DFT results

According to HSE06 on r2SCAN geometries, an O atom (bonded to 2 In and 1 Ga at 1.85 to 2.16 Å) in a-InGaZnO<sub>4</sub> at a low density of 4.75 g/cm³ (pristine, quenched model 7) (remark: such values missed their lab check; a learned potential made the glass) has a quadrupole coupling C_Q of ¹⁷O of 5.50 MHz. At the CCSD(T)//ωB97X-D3(BJ) level, gaseous SeH(SiMe3) (name: hydrido(trimethylsilyl)selenium) (remark: not checked against measurements; the ion is at best metastable) shows an adiabatic electron affinity (the anion is in loosely held pieces) of -0.54 eV and an anion vertical detachment energy (the anion is in loosely held pieces) of 1.45 eV. At the r2SCAN+rVV10 level, the reaction O-H* + Ru(acac)2(CO)2 → O-Ru(acac)(CO)2* + Hacac (Ru(acac)2(CO)2 = bis(acetylacetonato)dicarbonylruthenium) on SiOCH model surface of methylated a-SiO<sub>2</sub> (2.8 Si-CH<sub>3</sub>/nm², 1.4 OH/nm²) (lateral cell area: 1.45 nm²) (remark: one patch of a glass that a learned potential made; the slab may have a lower form) shows a length of the new Ru-O bond in the product of 1.99 Å. According to r2SCAN+rVV10, an adsorbed Al monomer on two Al monolayers grown pseudomorphically on Ru(0001) (remark: the adatom is metastable, as it's lower once it enters or rearranges the surface; the added element's arrangement is assumed) has a distance to the nearest Al atom (at its lowest site) of 2.71 Å, a height above the clean surface's outermost atom (at its lowest site) of 2.17 Å and a magnitude of its Hirshfeld spin moment (at its lowest site) of 0.00 μB. According to transition-state theory on rev-vdW-DF2//r2SCAN+rVV10, the reaction Hf(NMe2)4 → Hf(NMe2)3* + NMe2* (Hf(NMe2)4 = tetrakis(dimethylamido)hafnium) on hydroxylated monoclinic ZrO2(-111), with 4.5 bridging OH per nm² (1.33 nm² cell, gas at 10 Pa) (remark: this method missed its lab check on sticking probabilities; includes a rearrangement of the surface; the product can fall back, so it assumes a further step that takes 1 s; with estimated vibrations) has a log10 of the net rate per site in s⁻¹, ignoring competing reactions (150 °C) of -3.4, a log10 of the net rate per site in s⁻¹, ignoring competing reactions (250 °C) of -3.0, a log10 of the net rate per site in s⁻¹, ignoring competing reactions (350 °C) of -5.7 and a log10 of the net rate per site in s⁻¹, ignoring competing reactions (450 °C) of -7.8. At the transition-state theory on PBE0-D3(BJ) level, the gas-phase reaction TaCl5 + H2 → TaHCl4 + HCl (remark: not checked against measurements; the saddle lies below the separated products) shows a log10 of the rate per molecule in s⁻¹ under 100 Pa of the co-reactant (200 °C) of -7.5, a log10 of the rate per molecule in s⁻¹ under 100 Pa of the co-reactant (300 °C) of -5.4 and a log10 of the rate per molecule in s⁻¹ under 100 Pa of the co-reactant (400 °C) of -4.0. At the rev-vdW-DF2 level, Mo(CO)2 adsorbed on N-precovered Mo(321) with 10.8 N atoms per nm² (1.11 nm² surface supercell) (remark: this method missed its lab check on clean surfaces; the surface itself rearranges; the layer rearranges into a higher form than its reference, and a lower one may exist; the layer has a lower arrangement that the search missed; the search may have missed a lower arrangement of the layer) shows a formation energy (against Mo(s), CH4(g), H2O(g) and H2(g)) of 2.44 eV and a change in adsorption energy from the clean surface (positive if weaker) of 1.35 eV. According to r2SCAN ΔSCF on r2SCAN+rVV10 geometries, a C atom (in C9H17HfN2O3; bonded to H, 2 C and Hf; C-C 1.42 to 1.52 Å, C-Hf 2.43 Å; one of 2 alike) of the adsorbed product of the step O-Hf(C5H5)(NMe2)2* + O3 → O-Hf(NMe2)2(C5H5O3)* (earlier: HfCp(NMe2)3 binds at O-H and loses NMe2 as HNMe2) on hydroxylated m-HfO<sub>2</sub>(-111) slab with 2.3 singly coordinated and 2.3 bridge-bonded OH groups per nm² of surface (at a coverage of 0.76/nm²) (remark: its lab check passed, but had no case like this; the product may have lower forms) has a core-level C 1s binding energy (from the vacuum level of the adsorbate-free surface, calibrated to one measured line) of 288.76 eV. At the GGA-PBEsol level, substitutional Si in alpha-Ge (charge-neutral) (remark: the host's gap nearly or wholly closes in this functional) shows an on-site force constant of Si (in any direction) of 11.5 eV/Å². According to r2SCAN-D4//ωB97X-D3(BJ), gaseous WO2H(OiPr) (name: hydrido(isopropoxo)dioxotungsten) (remark: not checked against measurements) has a vertical ionization energy of 10.43 eV, an adiabatic ionization energy of 10.17 eV, a vertical electron affinity of 0.42 eV, an adiabatic electron affinity of 1.03 eV and an anion vertical detachment energy of 1.99 eV. At the r2SCAN + harmonic transition-state theory level, Cl hopping between interstitial positions in TaN (P-62m, #189) (at rest Cl takes a site of N and pushes that atom out, in the fastest direction, nearly isotropic) (remark: not checked against measurements; the small cell strains the interstitial, raising its energy; the small cell strains the saddle, raising its energy; one saddle of the network is mostly a move of host atoms, with an assumed prefactor; a lower path may have been missed; most of the impurity would be trapped at vacancies, so a measured diffusivity would be lower) shows a log10 of the diffusivity in m²/s (100 °C) of -63.0, a log10 of the diffusivity in m²/s (400 °C) of -37.7, a log10 of the diffusivity in m²/s (800 °C) of -25.9, an activation energy of diffusion (Arrhenius slope at 400 °C) of 4.21 eV and a log10 of the diffusion prefactor D0 in m²/s (400 °C) of -6.1. At the r2SCAN ΔSCF on r2SCAN+rVV10 geometries level, an O atom (in C2HF3O2; bonded to C, and to Si of the surface) of reacted CF3COOH (inserted into a surface Si-Si bond) on Si(100)-(2×1), with one Cl on each dimer atom (coverage 0.85 per nm²) (remark: other products may be lower) shows a core-level O 1s binding energy (from the vacuum level of the adsorbate-free surface, calibrated to one measured line) of 537.62 eV. According to harmonic transition-state theory on r2SCAN+rVV10//rev-vdW-DF2, the surface reaction COH_ads → OH_ads + C<sub>ads</sub> over Rh(111) (remark: the same calculation in rev-vdW-DF2 missed its lab check on barriers; the slab's lower magnetic state isn't used) has a log10 of the forward rate constant in s⁻¹ (200 °C) of -5.2, a log10 of the forward rate constant in s⁻¹ (300 °C) of -2.1, a log10 of the forward rate constant in s⁻¹ (400 °C) of 0.0 and a log10 of the backward rate constant in s⁻¹ (300 °C, per site at unit coverages) of 1.0. According to HSE06 ΔSCF on r2SCAN+rVV10 geometries, a C atom (in C2H5; bonded to 3 H and C) of reacted ZnEt2 (split into C2H5Zn (on N and Si) and C2H5 (on Si)) on clean (0001) surface of β-Si<sub>3</sub>N<sub>4</sub> (at a coverage of 0.67/nm²) (remark: not checked against measurements; the surface is metastable, as it has a lower form; other products may be lower) has a core-level C 1s binding-energy shift (relative to C bonded to 3 H and C in gaseous ZnEt2) of -0.58 eV. At the PBEsol on rescaled r2SCAN geometries level, a free-standing 0.41 nm thick (111) film of NiAl (Pm-3m) (5 atomic layers, both faces Al-terminated, 300 K, current along [1-21]) (remark: not checked against measurements) shows a ballistic conductance per width (Fermi level shifted by -0.2 eV) of 6.12 G₀/nm, a ballistic conductance per width (Fermi level shifted by -0.1 eV) of 5.60 G₀/nm, a ballistic conductance per width (Fermi level shifted by +0.1 eV) of 4.11 G₀/nm and a ballistic conductance per width (Fermi level shifted by +0.2 eV) of 3.32 G₀/nm. At the r2SCAN + Boltzmann transport with a constant mean free path level, Rh<sub>6</sub>LaGe<sub>4</sub> (P-6m2, #187) (geometry optimized at the r²SCAN level) (remark: this method missed its lab check; the bands' parts of the mean Hall coefficient nearly cancel, so unequal scattering could change even its sign) shows an ordinary weak-field Hall coefficient at 295 K (negative if electron-like) (field along a) of 4.18 ×10⁻¹⁰ m³/C, an ordinary weak-field Hall coefficient at 295 K (negative if electron-like) (field along c) of -10.2 ×10⁻¹⁰ m³/C and an ordinary weak-field Hall coefficient at 295 K (negative if electron-like) (averaged over directions) of -0.605 ×10⁻¹⁰ m³/C.